First-principles data

H/Si0.5Ge0.5(100)-(2×1) with two H per dimer, one on each atom, O atom (in C5H11O2; bonded to H and C) of reacted tBuCOOH (turned into C5H11O2 (with H from the slab, on Si)), θ = 0.82 nm⁻² / r2SCAN ΔSCF on r2SCAN+rVV10 geometries (remark: one random arrangement of the alloy; other products may be lower) / O 1s core-level binding energy (CLBE, from the surface's pre-adsorption vacuum level, aligned to one measured peak): 537.44 eV
non-crystalline TiO2 with 4.1 surface OH groups per square nanometer, reaction O-H* + HfCp(OMe)3 → O-Hf(OMe)3* + CpH (HfCp(OMe)3 = (cyclopentadienyl)trimethoxohafnium), supercell area 1.46 nm², p_gas = 10 Pa / transition-state theory on ωB97M-V//r2SCAN+rVV10 (remark: r2SCAN+rVV10 missed its lab check on sticking probabilities; a higher saddle may lie on the way; one patch of a glass that a learned potential made; with estimated vibrations) / log10(k/s⁻¹) from the adsorbed state at 250 °C: 1.2
Si(100) slab with Cl surface coverage of 3.4 atoms per square nanometre, built from the bare p(2×2) surface with buckled dimers, reaction HCl(g) → Cl(surface) + 1/2 H2(g), 1.18 nm² surface cell / rev-vdW-DF2//r2SCAN+rVV10 (remark: r2SCAN+rVV10 missed its lab check on metals) / ΔE_r averaged over coverage from 0 to this value: -1.73 eV
wurtzite AlN with Mg on 16.7% of the cation sites and V on 8.33% of the cation sites, stress-free, one quasi-random Al36Mg8V4N48 cell / DFT-PBEsol (remark: not checked against measurements) / unit-cell dimension a: 3.163 Å / lattice constant c: 5.012 Å
a-Si3N4, reaction Si-N + HF → Si-F + H-N of one molecule with one Si-N bond, avg. over 3 typical bond sites / r2SCAN+rVV10 (remark: this method missed its lab check on reaction energies; a learned potential made the glass; many such bonds gave no path; at some sites the attacked bond doesn't fully break) / net reaction energy E_rxn (reference: molecule in vacuum and empty glass matrix, negative values favorable): 0.01 eV
amorphous InGaZnO4, O atom (bonded to 2 In and 2 Ga at 1.87 to 2.26 Å), quenched sample no. 8, free of defects / r2SCAN with semicore states (remark: such values missed their lab check; a learned potential made the glass) / C_Q(¹⁷O): 1.75 MHz
WO2Cl2* → WOCl2* + O* on W(110) / harmonic transition-state theory on RPBE//rev-vdW-DF2 (remark: a pose with a barely broken bond is lower; the saddle has no imaginary mode on a rigid slab; it probably has a faster way to split; further bonds break past the saddle) / log₁₀ of the forward rate constant k_f (s⁻¹) at 200 °C: 11.7 / log₁₀ of the forward rate constant k_f (s⁻¹) at 300 °C: 11.9 / log₁₀ of the forward rate constant k_f (s⁻¹) at 400 °C: 12.1
amorphous In-Zn oxide (In:Zn = 1:3), Zn atom (bonded to 4 O; 3.45 Å from the defect) at an O vacancy holding one H (charge +1; as H on metal; the missing O was bonded to 1 In and 3 Zn; nearest metals Zn at 1.9 Å, In at 2.1 Å, Zn at 2.3 Å, Zn at 2.8 Å and Zn at 3.2 Å) / HSE06 on r2SCAN geometries (remark: such values missed their lab check; a learned potential made the glass) / ⁶⁷Zn quadrupolar coupling constant C_Q: 38.7 MHz
Ge solute at the Σ7(21-30)[0001] STGB in hcp Ru, area per solute atom of 0.61 nm² / DFT-r2SCAN (remark: not checked against measurements; the host has moments that may be an artifact) / ΔE_seg,FS from substitutional bulk Ru, solute in as-cleaved position, negative if bound: -2.26 eV
amorphous SiO2 with 4.1 OH per nm², Hf atom (in C5H5Hf; bonded to 5 C, and to 3 O of the surface) of the adsorbed product of the step O-H* + (O)2Hf(C5H5)(NMe2)* → (O)3Hf(C5H5)* + HNMe2 (earlier: HfCp(NMe2)3 binds at O-H and loses NMe2 as HNMe2, then the grafted group loses NMe2 as HNMe2 to another O-H), coverage 0.69 per nm² / r2SCAN+rVV10 (remark: one small patch, and a learned potential made the glass; the surface is metastable, as it has a lower form; the product may have lower forms) / d_min(Hf–C): 2.48 Å / longest Hf–C bond: 2.51 Å / smallest r(Hf–O) to a substrate atom: 1.98 Å / longest adsorbate–surface Hf–O bond: 2.01 Å / perpendicular height above the outermost heavy atom of the adsorbate-free substrate: 0.1 Å
gas-phase dissociative electron attachment e⁻ + SiCl(NMe2) → Si(NMe2)⁻ + Cl / ωB97M-V//ωB97X-D3(BJ) (remark: not checked against measurements; a ground state's spin is unsure) / thermodynamic threshold (T = 0 K): 4.56 eV
orthorhombic osmium diboride, r2SCAN-relaxed structure, a < c < b / r2SCAN + spin-orbit coupling + Boltzmann transport with a constant relaxation time (remark: the same calculation in r2SCAN missed its lab check on Hall coefficients for a constant mean free path; the mean Hall coefficient's sign depends on the scattering that is assumed) / ordinary Hall coefficient for B ∥ a and ω_cτ ≪ 1 at 295 K (R_H < 0 for electrons): 1.51 ×10⁻¹⁰ m³/C / ordinary low-field Hall coefficient R_H for B ∥ b at 295 K (negative for electrons): 0.619 ×10⁻¹⁰ m³/C / initial slope dρ_H/dB of the ordinary Hall resistivity at 295 K for B ∥ c (negative if electron-like): 4.15 ×10⁻¹⁰ m³/C / direction-averaged ordinary low-field Hall coefficient R_H at 295 K (negative for electrons): 2.09 ×10⁻¹⁰ m³/C
Si2N2O (Cmc21), P on Si's site, charge -2, spin 1/2, about C1 symmetry, nucleus: P with 1 O at 1.63 Å and 1 N at 1.76 Å, part of the defect and with the most spin / r2SCAN on HSE06 geometries (remark: this charge is never the stable one) / Voronoi spin population of the atom: 0.649 electrons
Pt(111) with its terrace covered by 0.9 Cl per nm², etch step *PtCl + *Cl → PtCl2(g) (the Pt is an adatom, and takes Cl from the terrace), 1.07 nm² surface cell / r2SCAN+rVV10 (remark: its electronic state is in doubt; the saddle may be that of another motion) / q_TS(Cl) of the reacting atom (Bader): -0.35 e
copper dialuminide (I4/mcm, tetragonal), S interstitial defect, S2 partial pressure of 1 bar, provided no compound precipitates / PBEsol on rescaled r2SCAN geometries (remark: not checked against measurements; beyond the dilute limit, so only a formal value) / common logarithm of the equilibrium S-to-host atom ratio in solid solution at 100 °C: -1.2
RuAl (Pm-3m), in tension along [110], other stresses relaxed / DFT-r2SCAN (remark: run without spin, though a magnetic state lies lower at the highest stress; past the first instability in r2SCAN) / strain energy at 32.5% tensile strain: 721.6 meV/atom